DFT results

Compound, Theory, Remark, Result
I41/amd BaCu2O2(100) on Pnna BiNbO4(010), r2SCAN+rVV10, -, W_sep 0.949 J m⁻²; shortest distance across the interface 1.83 Å; interface dipole potential -0.179 eV
Nd2O2Se(0001)/LaOF(101) interface, r2SCAN+rVV10 with HSE06 band edges, 4f levels left out, valence band offset ΔEv (positive if lower in LaOF) 1.80 eV; conduction band offset ΔEc (positive if lower in LaOF) -1.62 eV
Pr(0001)/CaIr2P2(0001), r2SCAN+rVV10, -, shortest distance across the interface 2.76 Å; interface dipole potential -0.953 eV
MoS2/BiTeBr bilayer, HSE06 with r2SCAN's spin-orbit shift, -, calculated Eg(BiTeBr) 1.41 eV; calculated Eg(MoS2) 2.07 eV
Ru7B3(0001) on top of Cu2HgSiS4(010), r2SCAN+rVV10 with HSE06 band edges, this method failed a lab check: a barrier's change between two metals on one substrate, electron Schottky barrier 0.582 eV; hole Schottky barrier 1.06 eV
Cs2SnCl6(111)/SrV2O6(100), r2SCAN+rVV10, -, W_sep 0.117 J m⁻²; shortest distance across the interface 3.11 Å; interface dipole potential 0.0419 eV
"In(101)/Zr2Ni(110), coincidence cell 4", r2SCAN+rVV10, -, W_sep 2.89 J m⁻²; shortest distance across the interface 2.63 Å; interfacial contact potential 0.342 eV
ScSe(100)/CaPtF6(11-20), r2SCAN+rVV10, -, shortest distance across the interface 1.90 Å; interface dipole potential -3.18 eV
"HfSi2(010)/WC(10-10), coincidence cell 2", r2SCAN+rVV10, -, W_sep 4.03 J m⁻²; shortest distance across the interface 1.86 Å; interfacial contact potential -1.31 eV
"Fd-3m MgCu2(111) on Fm-3m Cu(100), fit 4", r2SCAN+rVV10, -, W_sep 3.16 J m⁻²; shortest distance across the interface 2.30 Å; interfacial contact potential -0.120 eV
Cu(111) in contact with WO3(010), r2SCAN+rVV10 with HSE06 band edges, -, electron Schottky barrier -0.0393 eV
VTc(110)/Ba3W2O9(01-12), r2SCAN+rVV10, -, shortest distance across the interface 1.96 Å; interface dipole potential 1.78 eV